r2SCAN on r2SCAN+rVV10 geometries predicts that a free-standing (011) slab of monoclinic (P21/c) ZrO2 with 8 cation layers (adsorbate: O as peroxide, atoms added per face per cell: 1, cell area: 38 Å²) (remark: not checked against measurements) has a γ_surf (mean of both faces, relative to the crystal and free O2 at 0 K) of 1.63 J/m², an E_form from bulk monoclinic P21/c and free molecular O2 at 0 K of 482.2 meV per cation, a reaction energy per O added to the bare film as a peroxide from O2 (negative if favourable) of 0.095 eV and a size of the vacuum-level shift from one face to the other of 0.01 eV.
LDA on r2SCAN+rVV10 geometries predicts that a polar o-phase (Pca21) HfO2 (010) film with 6 layers of metal ions and vacuum on both sides (polar axis along c, 3 H2O adsorbed on each surface per 26 Å² cell) (remark: the same calculation in r2SCAN+rVV10 missed its lab check) has a γ_surf (mean of both faces, relative to the crystal and free H2O at 0 K) of -1.07 J/m² and a binding energy per adsorbed H2O relative to the pristine film (negative for favorable binding) of -1.753 eV.
HSE06 on r2SCAN+rVV10 geometries gives a substrate-free ultrathin film of anatase-type TiO2 (parent space group I41/amd, (110) orientation, 4 cation layers) (nothing adsorbed on either face) (remark: not checked against measurements) a γ_surf (mean of both faces) of 1.06 J/m² and a size of the vacuum-level shift from one face to the other of 0.00 eV.
r2SCAN on r2SCAN+rVV10 geometries predicts that a freestanding (0001)-oriented α-Ga2O3 (corundum structure, R-3c) film 5 cation layers thick (indexed with a = 5.0 Å, b = 5.0 Å, c = 13.4 Å, no adsorbates) (remark: not checked against measurements) has a γ_surf (mean of both faces) of 1.27 J/m², an energy relative to the bulk β (C2/m) phase of 369.4 meV per cation, an energy of the crystal that it was cut from relative to the bulk β (C2/m) phase of 28.6 meV per cation and a size of the vacuum-level shift from one face to the other of 0.00 eV.
r2SCAN on r2SCAN+rVV10 geometries gives a free-standing (-101) film of 8 cation layers cut from monoclinic (P21/c) Hf0.5Zr0.5O2 (Hf and Zr in alternate planes, with 1 NH3 taken up on each face per 35 Å² cell) (remark: not checked against measurements) a γ_surf (mean of both faces, relative to the crystal and free NH3 at 0 K) of 1.00 J/m², an E_form from bulk monoclinic P21/c and free molecular NH3 at 0 K of 273.0 meV per cation and a binding energy per adsorbed NH3 relative to the pristine film (negative for favorable binding) of -1.157 eV.
rev-vdW-DF2 gives the (210) face of ScAl3 (space group No. 221) (outer planes as cut: AlSc/Al2/AlSc/Al2 at depths of 0.0/0.9/1.8/2.7 Å) (remark: not checked against measurements) a γ_surf (at mid-range chemical potentials) of 1.78 J/m², a γ_surf (Al-poor limit) of 1.69 J/m² and a γ_surf (Al-rich limit) of 1.87 J/m².
one-shot HSE06 on r2SCAN+rVV10 orbitals and geometries predicts that a freestanding (01-12)-oriented α-Al2O3 (corundum structure, R-3c) film 8 cation layers thick (orientation given for a 4.8 × 4.8 × 13.0 Å bulk cell, each surface carrying 2 adsorbed H2O per 24 Å²) (remark: the same calculation in r2SCAN+rVV10 missed its lab check) has a γ_surf (mean of both faces, relative to the crystal and free H2O at 0 K) of -0.17 J/m² and a binding energy per adsorbed H2O relative to the pristine film (negative for favorable binding) of -1.496 eV.
LDA on r2SCAN+rVV10 geometries gives a free-standing (110) film of 7 cation layers cut from rock salt (Fm-3m) GaN (bare) (remark: not checked against measurements; unsure, as the film's gap is nearly or fully closed in r2SCAN+rVV10; it may have no barrier to the lower form; only metastable) a γ_surf (mean of both faces) of 2.14 J/m², a formation energy E_f with respect to bulk wurtzite (P63mc) of 1352.9 meV per cation and a size of the vacuum-level shift from one face to the other of 0.01 eV.